Calculated properties

With PBEsol+D3(BJ), we obtain for ordered CsCaAs₀.₅Sb₀.₅ [No. 99] a volume per atom of 36.5 Å3/atom.
With HSE06, we obtain for SnNaH [No. 40] a volume per atom of 22.0 Å3/atom.
Calculations on Ni3C [R-3c] (+2% biaxial strain in the (10-10) plane) with HSE06 yield a volume per atom of 9.7 Å3/atom.
Calculations on SnMg₃SrN₄ [No. 8] with HSE06 yield a volume per atom of 14.1 Å3/atom.
Calculations on Ba3CaSe4 [Cmmm] with LDA yield a volume per atom of 31.6 Å3/atom.
Calculations on ordered Cs₀.₅K₀.₅CaP [No. 99] with r2SCAN yield a volume per atom of 33.4 Å3/atom.
With MS-B86bl, we obtain for 2H-CuYO₂ [No. 194] (-0.8% uniaxial strain along [0001]) a volume per atom of 15.6 Å3/atom.
Calculations on Ga₄NP₂As [No. 115] with LAK yield a volume per atom of 19.1 Å3/atom.